First-principles data

## ordered InSe0.5S0.5, two-dimensional crystal
GLLB-SC results
calculated lowest direct band-gap energy E_dir: 2.771 eV